Computed values

ωB97M-V//ωB97X-D3(BJ) gives gaseous ZrCpCl2⁺ (cation of: dichloro(cyclopentadienyl)zirconium) a spin multiplicity of the ground state of 1.
DFT-HSE06 predicts that C on Si's site next to O on N's site in beta-Si3N4 (P63/m) (charge -2, spin 1/2, on the N site with 3 Si at a mean 1.74 Å, about C1 symmetry) has a sum of C atomic spin populations of 0.70 electrons, a sum of N atomic spin populations of 0.18 electrons, a sum of O atomic spin populations of 0.03 electrons and a sum of Si atomic spin populations of 0.09 electrons.
rev-vdW-DF2//r2SCAN+rVV10 gives SiI4/hydroxylated m-HfO2(-111), OH density 2.3 nm⁻² terminal and 2.3 nm⁻² bridging (coverage 0.76 per nm², reacted: split into SiI3 (on Hf and O) and I (on Hf), 1 I-Si bond opened) (remark: not checked against measurements; other products may be lower) an energy of reactive adsorption from the gas phase, negative for exothermic adsorption of -2.21 eV.
detailed balance with unit sticking on optB88-vdW//rev-vdW-DF2 predicts that Al(CH3)3 adsorbed on Ru(0001) (remark: the same calculation in rev-vdW-DF2 missed its lab check on binding energies; some starts fell apart, so it may be short-lived) has a log10 k_des(200 °C) in s⁻¹ of 0.1, a log10 k_des(300 °C) in s⁻¹ of 3.3 and a log10 k_des(400 °C) in s⁻¹ of 5.5.
rev-vdW-DF2 on r2SCAN+rVV10 geometries predicts that one H2O molecule in organosilicate glass (SiCOH) with CH3/Si = 1/3 (Si30C10O55H30 model) (at one cell's bottleneck, centred 1.86 Å from the nearest atom of the undisturbed glass, closest contact H to O 1.91 Å) (remark: not checked against measurements; the glass is a bond-switching model) has a permeation activation energy EP (maximum along the most favorable pathway through the glass, measured from the free gas) of -0.12 eV and an overall diffusion barrier along the optimal minimum-energy path (MEP) through the glass, referenced to the lowest-energy site of 0.39 eV.
DFT-PBEsol predicts that the band of the Si-H stretch of SiH bonded to three C (the lower in wavenumber of 2 such; 2 modes per cell) at the reacting site after the step Si-H* + HfCl4 → Si-HfCl3* + HCl on H/4H-SiC(0001) (1 ML, Si on-top sites) (1.0 nm² cell) (remark: not checked against measurements; the product may have lower forms) has an absolute IR intensity A per cell (E-field perpendicular to the surface) of 110 km/mol.
rev-vdW-DF2//r2SCAN+rVV10 predicts that the etch step (*NH)(*O)2SiF + HF(g) + H2O(g) → (*NH)(*O)SiF2 + *OH + H2O(g) (HF breaking the Si-O back bond, with H2O as the proton's relay; NH in place of one of the site's O neighbours) on α-cristobalite SiO2(101) with 4.9 single silanols per nm² (1.63 nm² cell) (remark: r2SCAN+rVV10 missed its lab check on barriers; a better way to the gas may need less) has a max(E_later − E_earlier) over all pairs of states on the reaction pathway, desorption included of 1.44 eV.
r2SCAN+rVV10//rev-vdW-DF2 gives C6H6-covered Al-terminated γ-TiAl(110) (1.83 nm² cell) (remark: not checked against measurements; at best metastable in rev-vdW-DF2; a forced packing, past saturation; the program warned about an electronic state; the slab's lower magnetic state isn't used) an E_ads per adsorbate at 4.4 nm⁻² (average, negative = bound) of 1.49 eV.
scalar-relativistic MP2 gives the isolated neutral V–Te diatomic system (lowest electronic state found, relative to the separate atoms) (remark: not checked against measurements) an interaction energy at a separation of 1.5 Å of 19.90 eV, an interaction energy at a separation of 1.6 Å of 12.02 eV, an interaction energy at a separation of 1.8 Å of 2.956 eV, an interaction energy at a separation of 2 Å of -0.997 eV and an interaction energy at a separation of 2.2 Å of -2.397 eV.
HISS predicts that a tungsten-for-hafnium substitution in monoclinic HZO (Pc) (net spin 1 μB at charge -3 and 0 μB at charge -4) (remark: such values missed their lab check) has a vertical defect-to-conduction-band transition energy, initial charge -4 of 1.59 eV.
PBE0-D3(BJ)//ωB97X-D3(BJ) gives the gas-phase dissociative electron attachment e⁻ + GeCl2(OEt) → GeCl2⁻ + OEt (remark: not checked against measurements; a structure keeps a stray imaginary mode) a thermodynamic threshold (T = 0 K) of 0.14 eV.
ωB97M-V//ωB97X-D3(BJ) predicts that gaseous NbCl4⁻ (anion of: niobium tetrachloride) has a spin multiplicity of the ground state of 3.
DFT-r2SCAN gives amorphous indium zinc oxide (In:Zn = 5:1 in atomic ratio) with interstitial oxygen (at a site where it rests at charge 0 as a peroxide ion, with O bonded to In at 2.12 Å, In at 2.19 Å, and O bonded to In at 2.18 Å, In at 2.42 Å) (remark: a learned potential made the glass; not checked against measurements, and a related check on crystals missed; a single hole may be bound too weakly; one site in one model) a correlation energy U of -0.52 eV.
r2SCAN with spin–orbit coupling gives NbIr (Pmma) (r2SCAN structure, axes b < c < a) an areal ballistic conductance for transport normal to the (001) plane of 0.784 ×10¹⁵ S/m², an areal ballistic conductance for transport normal to the (100) plane of 0.623 ×10¹⁵ S/m², an areal ballistic conductance for transport normal to the (010) plane of 0.950 ×10¹⁵ S/m², an areal ballistic conductance for transport normal to the (110) plane of 0.952 ×10¹⁵ S/m², an areal ballistic conductance for transport normal to the (101) plane of 0.786 ×10¹⁵ S/m² and an areal ballistic conductance for transport normal to the (011) plane of 0.974 ×10¹⁵ S/m².
RPBE ΔSCF on r2SCAN+rVV10 geometries predicts that a Si atom (bonded to N and 3 C; one of 4 alike) of gaseous bis(bis(trimethylsilyl)amido)germanium (Ge(hmds)2) (isolated molecule) has a Si 2p3/2 binding energy (referenced to the vacuum level, calibrated to one measured line) of 105.61 eV and a Si 2p3/2 binding energy shift relative to Si bonded to 4 H in gas-phase SiH4 of -1.49 eV.
TASK predicts that NaCl-type tin arsenide (remark: not checked against measurements) has an areal ballistic conductance for transport normal to the (001) plane of 0.677 ×10¹⁵ S/m², an areal ballistic conductance for transport normal to the (110) plane of 0.778 ×10¹⁵ S/m², an areal ballistic conductance for transport normal to the (111) plane of 0.824 ×10¹⁵ S/m² and a ⟨G/A⟩ in the ballistic limit, averaged over all plane normals of 0.766 ×10¹⁵ S/m².
scalar-relativistic LDA gives an isolated pair of neutral P and Ca atoms (lowest electronic state found, head-on collision, by centre-of-mass energy) (remark: not checked against measurements) an apsis of the collision at 1 eV of 1.794 Å, an apsis of the collision at 3 eV of 1.680 Å, an apsis of the collision at 10 eV of 1.457 Å, an apsis of the collision at 30 eV of 1.206 Å, an apsis of the collision at 100 eV of 0.945 Å and an apsis of the collision at 300 eV of 0.681 Å.
r2SCAN on r2SCAN+rVV10 geometries gives a C atom (bonded to 2 C and N) of intact adsorbed aniline on non-crystalline InGaZnO4 carrying 6.9 OH per nm² of surface (coverage 0.86 per nm²) (remark: one small patch, and a learned potential made the glass; the surface is metastable, as it has a lower form) a ground-state QTAIM charge of C of 0.20 e, a final-state Bader charge of C, including the core-hole charge of -0.88 e and a Bader electrons gained by the adsorbate upon core-hole creation (overestimates the charge transfer) of 0.13.
r2SCAN+rVV10 predicts that NMe2Pr adsorbed on bare Cu(111) (coverage 1.14 per nm², intact) has an adsorbate charge state from Bader charge analysis (net charge, electron gain negative) of 0.02 e and a ΔΦ of -1.34 eV.
ωB97M-V//ωB97X-D3(BJ) gives the gas-phase ion-pair formation e⁻ + AsH2(OiPr) → AsH2⁻ + OiPr⁺ (rearranged) + e⁻ (remark: not checked against measurements) a thermodynamic threshold (T = 0 K) of 7.19 eV.
DFT (LDA) gives Mn substituting for Al at the Σ3 (112)[1-10] symmetric tilt grain boundary in CsCl-type NiAl (2.49 solute atoms per nm²) a μ(Mn solute) of 3.11 Bohr magnetons.
r2SCAN+rVV10 predicts that tetragonal ZrO2:Y,V (P42/nmc, 9.38% Y and 9.38% V relative to all cations) (stress-free, one quasi-random Zr26Y3V3O64 cell) (remark: not checked against measurements) has an average ion-clamped dielectric constant ε∞ of 5.15.
transition-state theory on HSE06-D3(BJ)//r2SCAN+rVV10 predicts that the reaction O-H* + HfCl4 → O-HfCl3* + HCl at a full inhibitor layer of ethanol (bound by EtOH + OH* → C2H5O* + H2O; 4.1 per nm²), less one molecule per cell, on non-crystalline TiO2 with 4.1 surface OH groups per square nanometer (1.46 nm² cell, gas at 10 Pa) (remark: not checked against measurements; from a constrained structure, not a true saddle; one patch of a glass that a learned potential made; the products lie above the transition state; with estimated vibrations) has an Arrhenius activation energy of the surface reaction starting from the adsorbed state at 250 °C of 0.78 eV, a log10 of the first-order rate constant for reaction of the adsorbed species, in s⁻¹, at 250 °C of 5.6 and a log10 of the reaction probability at 250 °C of 0.0.
CCSD(T)-corrected RPA+rSE//r2SCAN+rVV10 predicts that HCl adsorbed on Si(111), with one CH3 on each top Si atom (coverage 0.87 per nm², intact) (remark: not checked against measurements) has an adsorption energy E_ads (negative = exothermic) of -0.12 eV.